| Compound | Space group | Case | Functional | Remark | Result |
|---|---|---|---|---|---|
| ZnCu2SiS3Te | Amm2 | Cm ordering, 42% unlike pairs | PET-OMat-S (machine-learned potential) | - | G_VRH 30.15 GPa; Hill Young's modulus EH 78.80 GPa; highest Gamma-point phonon wavenumber of the calculated cell 463.6 cm⁻¹; E − E(Cm order, 50% unlike pairs) 9.397 meV/atom; Poisson's ratio (Voigt–Reuss–Hill average) 0.307; polycrystalline P-wave velocity 4.879 km s⁻¹ |
| InY3N2 | P6_3/mmc | - | PET-MAD-S 1.6 (machine-learned potential) | - | G_VRH 69.11 GPa; Hill Young's modulus EH 170.8 GPa; C11 205.0 GPa; C12 72.51 GPa; C13 48.93 GPa; C33 218.4 GPa |
| Sc2ZnGeN4 | I-42m | constrained to the ZnIn2GeN4 lattice | PBEsol | - | G_VRH 50.67 GPa; Hill Young's modulus EH 134.7 GPa; C11 168.3 GPa; C12 117.3 GPa; C13 106.3 GPa |
| Ta3Hf2W3 | Immm | - | PET-OMat-S (machine-learned potential) | - | G_VRH 51.33 GPa; Hill Young's modulus EH 140.3 GPa; Poisson's ratio (Voigt–Reuss–Hill average) 0.367; polycrystalline P-wave velocity 3.839 km s⁻¹; vt (polycrystal) 1.760 km s⁻¹; Debye temperature from elastic wave velocities 224.6 K |
| CuAgBaSe2 | Cmme | - | HSE12+SOC | doubtful: the cell is unstable against strain in DFT | G_VRH 17.31 GPa; Hill Young's modulus EH 46.19 GPa; Poisson's ratio (Voigt–Reuss–Hill average) 0.334; polycrystalline P-wave velocity 3.326 km s⁻¹; vt (polycrystal) 1.659 km s⁻¹; Debye temperature from elastic wave velocities 190.4 K |
| Sc4GeSe3 | Cmmm | - | PET-OMat-S (machine-learned potential) | - | G_VRH 45.16 GPa; Hill Young's modulus EH 113.4 GPa; Poisson's ratio (Voigt–Reuss–Hill average) 0.255; polycrystalline P-wave velocity 5.304 km s⁻¹; vt (polycrystal) 3.041 km s⁻¹; Debye temperature from elastic wave velocities 365.7 K |
| AuLiSr2O4 | P4/mmm | - | SevenNet-l3i5 (machine-learned potential) | - | G_VRH 43.58 GPa; Hill Young's modulus EH 110.2 GPa; Poisson's ratio (Voigt–Reuss–Hill average) 0.265; polycrystalline P-wave velocity 4.628 km s⁻¹; vt (polycrystal) 2.617 km s⁻¹; Debye temperature from elastic wave velocities 355.7 K |
| Fe9Al2Ga | C2/c | - | MACE-MPA-0 (machine-learned potential) | - | G_VRH 67.19 GPa; Hill Young's modulus EH 178.2 GPa; highest Gamma-point phonon wavenumber of the calculated cell 343.7 cm⁻¹; total-energy difference E − E(ordered Immm) -0.097 meV/atom; Poisson's ratio (Voigt–Reuss–Hill average) 0.326; polycrystalline P-wave velocity 6.044 km s⁻¹ |
| Sn6AgPt | R-3 | - | PET-OMat-S (machine-learned potential) | - | G_VRH 13.46 GPa; Hill Young's modulus EH 37.34 GPa; C11 79.85 GPa; C12 54.49 GPa; C13 39.29 GPa; C33 73.93 GPa |
| GaMg7 | P-6m2 | constrained to the Mg7Sn lattice | MACE-MPA-0 (machine-learned potential) | - | G_VRH 14.67 GPa; Hill Young's modulus EH 37.94 GPa; C11 50.01 GPa; C12 21.03 GPa; C13 18.94 GPa; C33 56.89 GPa |
| GaCoFeRu | P-42m | - | MACE-MPA-0 (machine-learned potential) | - | G_VRH 88.18 GPa; Hill Young's modulus EH 231.3 GPa; highest Gamma-point phonon wavenumber of the calculated cell 270.1 cm⁻¹; total-energy difference E − E(ordered F-43m) 8.896 meV/atom; Poisson's ratio (Voigt–Reuss–Hill average) 0.311; polycrystalline P-wave velocity 5.902 km s⁻¹ |
| Al2PdCaGe | I4mm | - | SevenNet-0 (machine-learned potential) | - | G_VRH 15.77 GPa; Hill Young's modulus EH 44.06 GPa; C11 81.73 GPa; C12 52.29 GPa; C13 72.32 GPa; C33 129.1 GPa |